Computed values

We ran transition-state theory on rev-vdW-DF2//r²SCAN+rVV10 on MoO2Cl2 adsorbed on a full inhibitor layer of acetylacetone (enol) (bound by Hacac + NH2* → C5H7O2* + NH3; 3.4 per nm²), less one molecule per cell, on amorphous Si3N4 with 4.3×10¹⁴ cm⁻² NH2 and 4.3×10¹⁴ cm⁻² NH (1.16 nm² periodic slab model) (remark: not checked against measurements; one patch of a glass that a learned potential made; the slab has a lower form; with estimated vibrations) and found that its activation energy for molecular desorption from the Arrhenius equation at 400 °C is 0.82 eV, its log10 of the molecular desorption rate constant in s⁻¹ at 250 °C is 10.5 and its log10 of the molecular desorption rate constant in s⁻¹ at 400 °C is 12.3.
We ran transition-state theory on r²SCAN+rVV10 on MoO2Cl2 adsorbed on a full inhibitor layer of butanethiol (bound by BuSH → C4H9S* + ½ H2; 5.7 per nm²) on clean (0001) facet of Ru (1.57 nm² periodic slab model) (remark: not checked against measurements; it binds more strongly between the inhibitors; rates may be too high at low temperature; with estimated vibrations) and found that its activation energy for molecular desorption from the Arrhenius equation at 400 °C is 0.50 eV, its log₁₀ of the Arrhenius prefactor for desorption of the intact molecule, in s⁻¹, at 400 °C is 16.4, its log10 of the molecular desorption rate constant in s⁻¹ at 250 °C is 11.6 and its log10 of the molecular desorption rate constant in s⁻¹ at 400 °C is 12.7.
We ran transition-state theory on HSE06-D3(BJ)//r²SCAN+rVV10 on Mo(CO)6 adsorbed on a full inhibitor layer of (dimethylamino)dimethyl(octyl)silane (bound by SiMe2(nOct)(NMe2) + H* → SiC10H23* + C2H7N; 2.7 per nm²) on amorphous Al2O3 with 7.2 OH per 100 Å² of surface (1.11 nm² periodic slab model) (remark: not checked against measurements; one patch of a glass that a learned potential made; the slab has a lower form; with estimated vibrations) and found that its activation energy for molecular desorption from the Arrhenius equation at 250 °C is 0.72 eV, its log10 of the molecular desorption rate constant in s⁻¹ at 150 °C is 7.8, its log10 of the molecular desorption rate constant in s⁻¹ at 250 °C is 9.5 and its log10 of the molecular desorption rate constant in s⁻¹ at 350 °C is 10.6.
When HfCl4 adsorbed on a full inhibitor layer of butylphosphonic acid (bound by BuPO3H2 + OH* → PC4H10O3* + H2O; 3.4 per nm²), less one molecule per cell, on amorphous SiO2 with 4.1 OH per 100 Å² of surface (1.45 nm² periodic slab model) is calculated with transition-state theory on HSE06-D3(BJ)//r²SCAN+rVV10 (remark: not checked against measurements; one patch of a glass that a learned potential made; the slab has a lower form; with estimated vibrations), the activation energy for molecular desorption from the Arrhenius equation at 250 °C is 2.41 eV, the log10 of the molecular desorption rate constant in s⁻¹ at 150 °C is -10.7, the log10 of the molecular desorption rate constant in s⁻¹ at 250 °C is -5.2 and the log10 of the molecular desorption rate constant in s⁻¹ at 350 °C is -1.5.
When MoO2Cl2 adsorbed on a full inhibitor layer of thiophene (bound by thiophene → C4H3S* + ½ H2; 3.9 per nm²) on TiN (100), bare (1.78 nm² periodic slab model) is calculated with transition-state theory on optB88-vdW//r²SCAN+rVV10 (remark: not checked against measurements; its electronic state is in doubt; with estimated vibrations), the activation energy for molecular desorption from the Arrhenius equation at 400 °C is 1.53 eV, the log10 of the molecular desorption rate constant in s⁻¹ at 250 °C is 4.4, the log10 of the molecular desorption rate constant in s⁻¹ at 400 °C is 7.7 and the log10 of the molecular desorption rate constant in s⁻¹ at 550 °C is 9.7.
When (cyclopentadienyl)tris(dimethylamido)hafnium adsorbed on a full inhibitor layer of ethanol (bound by EtOH → C2H5O* + ½ H2; 6.7 per nm²), less one molecule per cell, on bare W(110) (1.48 nm² cell) is calculated with transition-state theory on r²SCAN+rVV10 (remark: not checked against measurements; the reference layer relaxed to a lower form; with estimated vibrations), the activation energy for molecular desorption from the Arrhenius equation at 250 °C is 0.69 eV, the log₁₀ of the Arrhenius prefactor for desorption of the intact molecule, in s⁻¹, at 250 °C is 19.1, the log10 of the molecular desorption rate constant in s⁻¹ at 150 °C is 10.9 and the log10 of the molecular desorption rate constant in s⁻¹ at 250 °C is 12.5.
We ran transition-state theory on r²SCAN+rVV10 on dimethylbis(methylcyclopentadienyl)hafnium adsorbed on a full inhibitor layer of butanethiol (bound by BuSH + OH* → C4H9S* + H2O; 3.3 per nm²) on amorphous HfO2 with 6.7 OH per 100 Å² of surface (1.19 nm² periodic slab model) (remark: not checked against measurements; one patch of a glass that a learned potential made; with estimated vibrations) and found that its activation energy for molecular desorption from the Arrhenius equation at 250 °C is 0.69 eV, its log₁₀ of the Arrhenius prefactor for desorption of the intact molecule, in s⁻¹, at 250 °C is 18.4, its log10 of the molecular desorption rate constant in s⁻¹ at 150 °C is 10.1, its log10 of the molecular desorption rate constant in s⁻¹ at 250 °C is 11.7 and its log10 of the molecular desorption rate constant in s⁻¹ at 350 °C is 12.8.
We ran transition-state theory on r²SCAN+rVV10 on diethylzinc adsorbed on a full inhibitor layer of (dimethylamino)trimethylsilane (bound by SiMe3(NMe2) → SiC5H14N* + ½ H2; 2.0 per nm²), less one molecule per cell, on bare Mo(110) (1.54 nm² cell) (remark: not checked against measurements; with estimated vibrations) and found that its activation energy for molecular desorption from the Arrhenius equation at 250 °C is 2.05 eV, its log₁₀ of the Arrhenius prefactor for desorption of the intact molecule, in s⁻¹, at 250 °C is 17.8, its log10 of the molecular desorption rate constant in s⁻¹ at 150 °C is -6.6, its log10 of the molecular desorption rate constant in s⁻¹ at 250 °C is -2.0 and its log10 of the molecular desorption rate constant in s⁻¹ at 350 °C is 1.2.